* Ru segregated to the coincidence interface between Mo(110) and Si-terminated 3C-SiC(111), most stable site, one solute atom per 0.84 nm², matched at 6:5 surface cells, rotated by 19.5°, SiC strained by 2.3% and 0.2%: r2SCAN meta-GGA (remark: an idealized interface, with no sites tried inside the SiC) nearest Mo neighbor distance of the Ru solute 2.40 Å, nearest Si neighbor distance of the Ru solute 2.49 Å, nearest C neighbor distance of the Ru solute 2.53 Å, net atomic charge of the Ru solute (Bader) -0.59 e, local magnetic moment of the Ru solute from Hirshfeld analysis 0.00 Bohr magnetons, volume of the Voronoi polyhedron around the Ru solute 16.3 Å3